Calculated properties

HISS gives a 2D sheet of HfSTe (remark: doubtful) a computed largest energy gap near the Fermi level of 0.376 eV and a computed HOMO-LUMO energy gap ΔEHL of 0.376 eV.
r²SCAN+rVV10 predicts that orthorhombic Ga8AsSb7 (Amm2, #38) has a computed largest energy gap near the Fermi level of 0.417 eV and a computed HOMO-LUMO energy gap ΔEHL of 0.417 eV.
r²SCAN+D3(BJ) predicts that a neutral Cu interstitial in NaO (P63/mmc) (32-atom cell) has a computed largest energy gap near the Fermi level of 1.976 eV and a computed HOMO-LUMO energy gap ΔEHL of 0.122 eV.
When undoped SiC (21R, R3m) is measured, the band gap is 2.86 eV (4.2 K, indirect, exciton gap (exciton binding energy not added)). rev-vdW-DF2 gives Si-site Sn (Sn_Si) (site 1 of 7) in 21R-SiC (14.3% Sn-doped) a computed largest energy gap near the Fermi level of 0.817 eV and a computed HOMO-LUMO energy gap ΔEHL of 0.817 eV.
DFT-HSE06 gives N-site C (C_N) in tetragonal InGaAl2N4 (P-42c, #112) (1 in every 16 substituted) (remark: doubtful: a hybrid seldom loses a moment, so this one has probably kept a false state from its start) a computed largest energy gap near the Fermi level of 2.084 eV, a computed HOMO-LUMO energy gap ΔEHL of 0.000 eV, a net magnetic moment of the simulation cell (spin only) of 0.000 μ_B and a max. atomic spin moment ms of 0.000 μ_B.
DFT-HSE06 gives Ag substituting for Sr in scheelite-type SrMoO4 (I41/a) (1 in 4) a computed largest energy gap near the Fermi level of 3.278 eV, a computed HOMO-LUMO energy gap ΔEHL of 1.409 eV, a net magnetic moment of the simulation cell (spin only) of 1 μ_B and a max. atomic spin moment ms of 0.499 μ_B.
DFT-HSE06 gives SnGe2SiSe8 (P2) a computed largest energy gap near the Fermi level of 2.659 eV and a computed HOMO-LUMO energy gap ΔEHL of 2.659 eV.
RS-DDH predicts that O-site F (F_O) (site 3 of 4) in rhombohedral Li2CrO4 (R-3, #148) (1 in every 24 substituted) has a computed largest energy gap near the Fermi level of 4.611 eV, a computed HOMO-LUMO energy gap ΔEHL of 4.611 eV, a net magnetic moment of the simulation cell (spin only) of 1 μ_B and a max. atomic spin moment ms of 0.821 μ_B.
DD-r²SCANH gives a neutral Ca vacancy in Ca2LuSbO6 (R-3) (40-atom cell) a computed largest energy gap near the Fermi level of 4.851 eV, a computed HOMO-LUMO energy gap ΔEHL of 0.000 eV, a net magnetic moment of the simulation cell (spin only) of 2 μ_B and a max. atomic spin moment ms of 0.419 μ_B.
In experiments on undoped BaSnO3 (perovskite, Pm-3m), the band gap is 3.1 eV. DFT-PBEsol predicts that Sn-site Li (Li_Sn) in cubic perovskite BaSnO3 (1 in every 8 substituted) (remark: doubtful: the moment doesn't fit the electron count, so bands are partly filled on this k-mesh) has a computed largest energy gap near the Fermi level of 1.790 eV and a computed HOMO-LUMO energy gap ΔEHL of 0.000 eV.
HSE06+SOC predicts that Cd2ZnS3 (Cm) has a computed largest energy gap near the Fermi level of 2.460 eV and a computed HOMO-LUMO energy gap ΔEHL of 2.460 eV.
DFT (LDA) predicts that Te-site I (I_Te) (next to 4 Tl and 2 Zr) in monoclinic Tl4ZrTe4 (C2/m, #12) (1 in every 12 substituted) has a computed largest energy gap near the Fermi level of 0.600 eV and a computed HOMO-LUMO energy gap ΔEHL of 0.000 eV.
DFT-PBEsol predicts that O-site Se (Se_O) (4-fold site) in 6H-Ba4Ta2O9 (P6_3/m, #176) (1 in every 18 substituted) has a computed largest energy gap near the Fermi level of 3.086 eV and a computed HOMO-LUMO energy gap ΔEHL of 3.086 eV.
DFT-HSE06 gives In-site Tl (Tl_In) in monoclinic InGaAlSb3 (P2, #3) (1 in every 4 substituted) a computed largest energy gap near the Fermi level of 0.749 eV and a computed HOMO-LUMO energy gap ΔEHL of 0.749 eV.
DD-RSH-CAM gives a neutral Bi-on-In antisite in Bi3InS6 (Cmc21) (40-atom cell) a computed largest energy gap near the Fermi level of 1.767 eV and a computed HOMO-LUMO energy gap ΔEHL of 1.767 eV.
DFT-r2SCAN predicts that a neutral native O interstitial (O_i) in rhombohedral Mn3WO6 (R-3, #148) (40-atom supercell) (remark: not the ground state) has a computed largest energy gap near the Fermi level of 0.789 eV and a computed HOMO-LUMO energy gap ΔEHL of 0.789 eV.